Task: estimate the r²SCAN result for AlBa$_{3}$In$_{3}$Pt$_{3}$Zn$_{2}$ [#8].
Answer: computed band gap 0.00 eV

Task: estimate the rev-vdW-DF2 result for AsGeTa [#153].
Answer: polycrystalline shear wave velocity 2.559 km/s and Debye temperature (elastic) 331.1 K

Q: What does MACE-MPA-0 (machine-learned potential) give for BiCs$_{2}$O$_{6}$Ta [#225]?
A: The min. optical phonon freq. at Γ (imag. as negative) is 87.58 cm^-1.

Task: estimate the GGA-PBEsol result for B$_{2}$NbV [#26].
Answer: E$_{form}$ -0.82 eV/atom

Q: What does RPA@r²SCAN give for Cs2SiH6 [Fm-3m]?
A: The E$_{form}$ is -0.27 eV/atom.

Task: estimate the rVV10 result for Hg$_{2}$SSe$_{3}$Te$_{2}$ [#8] (+0.75% equibiaxial strain in (001)).
Answer: min. optical phonon freq. at Γ (imag. as negative) -41.74 cm^-1

Q: What does HSE give for As$_{2}$CaCu$_{2}$ [#164]?
A: The min. optical phonon freq. at Γ (imag. as negative) is 44.92 cm^-1.

Q: What does r²SCAN+D3(BJ) give for GaInS$_{2}$ [#11] (+0.8% equibiaxial strain in (010))?
A: The computed band gap is 1.28 eV.

Task: estimate the MACE-MPA-0 (machine-learned potential) result for AsBaRh$_{2}$ [#166] (remark: without LO-TO splitting).
Answer: maximum zone-center phonon frequency (no LO-TO splitting) 217 cm^-1

Task: estimate the LDA result for BiCd$_{3}$I$_{3}$ [#6].
Answer: E$_{form}$ -0.48 eV/atom

Q: What does GGA-PBEsol give for In7NAs6 [R3m]?
A: The min. optical phonon freq. at Γ (imag. as negative) is 23.78 cm^-1.

Task: estimate the HSE result for SnGe3Si6 [I-4m2] (-2% uniaxial strain along [110]).
Answer: computed smallest valence-to-conduction band gap at the same k-point 0.805 eV, strain energy per atom 3.124 meV atom⁻¹ and σ (uniaxial, tension positive) -2.223 GPa

Q: What does r²SCAN give for BaAuO2 [P63/mmc] (+2.25% shear strain between [0001] and [11-20])?
A: The mean NN distance is 2.102 angstrom, the shortest Au–X distance (X in the first shell) is 1.911 angstrom and the longest center-to-vertex distance in the Au coordination polyhedron is 1.911 angstrom.

Q: What does PET-OMat-S (machine-learned potential) give for Al$_{3}$GaGe$_{4}$Mn$_{4}$ [#107]?
A: The Voigt–Reuss–Hill shear modulus is 56.91 GPa, the modulus of elasticity (Hill average) is 147.0 GPa, the single-crystal elastic constant C11 is 215.2 GPa, the single-crystal elastic constant C12 is 68.95 GPa, the single-crystal elastic constant C13 is 65.93 GPa and the single-crystal elastic constant C33 is 225.6 GPa.

Q: What does r²SCAN give for AlAsCd$_{2}$N$_{4}$ [#31]?
A: The conduction-band effective mass is 0.19 m_0.

Task: estimate the GGA-PBEsol result for CdHgS$_{2}$ [#156].
Answer: min. optical phonon freq. at Γ (imag. as negative) 23.41 cm^-1

Q: What does HSE give for BaCu2P4 [I4/mmm] (remark: without LO-TO splitting)?
A: The maximum zone-center phonon frequency (no LO-TO splitting) is 487 cm^-1.

Task: estimate the PBEsol+SOC result for SrTiSb [I4/mmm] (on the lattice of SrScSb).
Answer: net magnetic moment μ 0.60 μB per atom

Q: What does HSE give for Ti2CuPdAl2 [C2/m]?
A: The net magnetic moment μ is 0.51 μB per atom.

Task: estimate the GGA-PBEsol result for Sr2IrRuFe2Sn4 [C222].
Answer: E$_{form}$ -0.17 eV/atom

Task: estimate the HSE result for Ga$_{2}$HfPt [#63].
Answer: computed band gap 0.00 eV

Q: What does OFR2 give for AuBiOSe [Cmme]?
A: The DOS within ~0.2 eV of E$_{F}$ is 0.027 states/eV per atom.

Task: estimate the HSE result for Au$_{6}$ScZr [#123].
Answer: DOS within ~0.2 eV of E$_{F}$ 0.610 states/eV per atom

Q: What does EAM (force field) give for AlCu$_{2}$Ni [#123]?
A: The single-crystal elastic constant C44 is 38.58 GPa and the isotropic Poisson ratio (VRH) is 0.377.